DFT results

- PdNiGe2 (space group P21/m): PET-OMat-S (machine-learned potential) shear modulus (Hill average) 44.65 GPa, Young's modulus (Hill average) 119.6 GPa
- CdZn5S4Se2 (space group Cm): MACE-MPA-0+D3(BJ) (machine-learned potential) shear modulus (Hill average) 25.81 GPa, Young's modulus (Hill average) 68.94 GPa, highest zone-centre vibration of the computed cell 324.7 cm⁻¹
- ordered Hf0.5Zr0.5Al3 (space group Cmcm): MACE-MPA-0 (machine-learned potential) shear modulus (Hill average) 81.90 GPa, Young's modulus (Hill average) 199.9 GPa, highest zone-centre vibration of the computed cell 383.7 cm⁻¹, energy of mixing from ZrAl3 and HfAl3 in the I4/mmm structure -0.492 meV/atom, Poisson's ratio (Hill average) 0.220, longitudinal speed of sound in a polycrystal 6.588 km/s
- ThHf3Pd12 (space group P-3m1): MACE-MPA-0 (machine-learned potential) shear modulus (Hill average) 72.76 GPa, Young's modulus (Hill average) 192.0 GPa, highest zone-centre vibration of the computed cell 202.1 cm⁻¹, energy of mixing from ThPd3 and HfPd3 in the P63/mmc structure 29.11 meV/atom, Poisson's ratio (Hill average) 0.319, longitudinal speed of sound in a polycrystal 4.663 km/s
- SnSiO4 (space group C2221): SevenNet-0 (machine-learned potential) shear modulus (Hill average) 17.30 GPa, Young's modulus (Hill average) 30.28 GPa
- NaLiSe (space group F-43m): AM05 shear modulus (Hill average) 12.07 GPa, Young's modulus (Hill average) 31.59 GPa, elastic constant C11 52.52 GPa, elastic constant C12 15.09 GPa, elastic constant C44 8.93 GPa
- ordered In0.8Al0.2As0.4Sb0.6 (space group Cm): GGA-PBEsol (remark: doubtful) shear modulus (Hill average) 23.92 GPa, Young's modulus (Hill average) 61.76 GPa, Poisson's ratio (Hill average) 0.291, Vickers hardness (empirical estimate) 3.611 GPa, longitudinal speed of sound in a polycrystal 3.882 km/s, transverse speed of sound in a polycrystal 2.106 km/s
- ordered Zn0.5Cd0.5O (space group P-4m2): SevenNet-l3i5 (machine-learned potential) shear modulus (Hill average) 26.00 GPa, Young's modulus (Hill average) 72.50 GPa, energy of mixing from ZnO and CdO in the F-43m structure 23.99 meV/atom, Poisson's ratio (Hill average) 0.394, longitudinal speed of sound in a polycrystal 4.990 km/s, transverse speed of sound in a polycrystal 2.088 km/s
- Lu3GaO6 (space group R-3): SevenNet-l3i5 (machine-learned potential) shear modulus (Hill average) 67.54 GPa, Young's modulus (Hill average) 177.8 GPa, elastic constant C11 274.3 GPa, elastic constant C12 107.2 GPa, elastic constant C13 120.2 GPa, elastic constant C33 212.6 GPa
- ordered CuBr0.5Cl0.5 (space group P-4m2): r²SCAN shear modulus (Hill average) 10.60 GPa, Young's modulus (Hill average) 29.80 GPa, energy of mixing from CuCl and CuBr in the F-43m structure 3.475 meV/atom, Poisson's ratio (Hill average) 0.406, longitudinal speed of sound in a polycrystal 3.730 km/s, transverse speed of sound in a polycrystal 1.482 km/s
- PtAuMg6 (space group P-6m2): EAM (force field) shear modulus (Hill average) 22.52 GPa, Young's modulus (Hill average) 59.90 GPa, highest zone-centre vibration of the computed cell 322.9 cm⁻¹
- ordered Ba0.5Ca0.5WO4 (space group I-4): PET-OMat-S (machine-learned potential) shear modulus (Hill average) 24.19 GPa, Young's modulus (Hill average) 64.12 GPa, highest zone-centre vibration of the computed cell 867.6 cm⁻¹, energy of mixing from CaWO4 and BaWO4 in the I41/a structure 34.97 meV/atom, Poisson's ratio (Hill average) 0.325, longitudinal speed of sound in a polycrystal 3.965 km/s
- AlFeCoNi (space group I4/mmm): EAM (force field) shear modulus (Hill average) 56.63 GPa, Young's modulus (Hill average) 149.3 GPa, highest zone-centre vibration of the computed cell 349.2 cm⁻¹, energy of mixing from Fe2CoNi and Al2CoNi in the P4/mmm structure -90.98 meV/atom, Poisson's ratio (Hill average) 0.318, longitudinal speed of sound in a polycrystal 5.584 km/s
- In2GaAl3P6 (space group Cm): PET-OMat-S+D3(BJ) (machine-learned potential) shear modulus (Hill average) 40.06 GPa, Young's modulus (Hill average) 102.7 GPa, highest zone-centre vibration of the computed cell 426.3 cm⁻¹, energy of mixing from GaAlP2 and InAlP2 in the R3m structure -2.450 meV/atom
- Hf3W3C5N (space group P31m): PET-OMAD-S (machine-learned potential) shear modulus (Hill average) 148.2 GPa, Young's modulus (Hill average) 376.4 GPa, highest zone-centre vibration of the computed cell 724.9 cm⁻¹, energy of mixing from HfWN2 and HfWC2 in the P-6m2 structure -41.69 meV/atom
- MnFe2Ni3 (space group P2/m): PET-OMat-S (machine-learned potential) shear modulus (Hill average) 67.13 GPa, Young's modulus (Hill average) 169.5 GPa, Poisson's ratio (Hill average) 0.263, longitudinal speed of sound in a polycrystal 5.007 km/s, transverse speed of sound in a polycrystal 2.841 km/s, elastic Debye temperature 417.8 K
- TiGe2O6 (space group C2): rigid-ion Morse (force field) shear modulus (Hill average) 19.19 GPa, Young's modulus (Hill average) 25.56 GPa, highest zone-centre vibration of the computed cell 1036 cm⁻¹, energy of mixing from GeO2 and TiO2 in the P3221 structure 1.123 meV/atom, Poisson's ratio (Hill average) -0.334, longitudinal speed of sound in a polycrystal 3.184 km/s
- inverse perovskite Ca3SnO: GGA-PBE (remark: doubtful) shear modulus (Hill average) 45.23 GPa, Young's modulus (Hill average) 106.1 GPa, elastic constant C11 104.5 GPa, elastic constant C12 28.86 GPa, elastic constant C44 50.95 GPa, Poisson's ratio (Hill average) 0.173
- ordered InP0.5As0.5 (space group P-4m2): GGA-PBE shear modulus (Hill average) 27.58 GPa, Young's modulus (Hill average) 70.56 GPa, elastic constant C11 95.86 GPa, elastic constant C12 23.04 GPa, elastic constant C13 41.05 GPa, elastic constant C33 77.77 GPa
- ordered BiSbSe0.5S1.5Te (space group Pm): PET-MAD-S 1.6+D3(BJ) (machine-learned potential) shear modulus (Hill average) 17.95 GPa, Young's modulus (Hill average) 45.96 GPa, highest zone-centre vibration of the computed cell 250.9 cm⁻¹, energy of mixing from BiSbSe2Te and BiSbS2Te in the P2/m structure -0.471 meV/atom, Poisson's ratio (Hill average) 0.280
- Ag2CuSn (space group P2_1/m): PET-OMAD-S (machine-learned potential) shear modulus (Hill average) 27.53 GPa, Young's modulus (Hill average) 75.65 GPa
- Cu2ZnSnSTeSe2 (space group P1): PET-OMat-S (machine-learned potential) shear modulus (Hill average) 23.56 GPa, Young's modulus (Hill average) 61.88 GPa, highest zone-centre vibration of the computed cell 280.1 cm⁻¹, energy of mixing from Cu2ZnSnSSe3 and Cu2ZnSnSTe3 in the P1 structure 4.791 meV/atom
- ordered ZnS0.5Te0.5 (space group P3m1): Stillinger-Weber (force field) shear modulus (Hill average) 36.46 GPa, Young's modulus (Hill average) 96.98 GPa, elastic constant C11 173.4 GPa, elastic constant C12 87.76 GPa, elastic constant C13 58.42 GPa, elastic constant C33 123.1 GPa
- ordered In0.4Ga0.4Al0.2P (space group R3m): MACE-MPA-0 (machine-learned potential) shear modulus (Hill average) 36.03 GPa, Young's modulus (Hill average) 93.47 GPa, elastic constant C11 130.3 GPa, elastic constant C12 50.85 GPa, elastic constant C13 45.86 GPa, elastic constant C33 145.4 GPa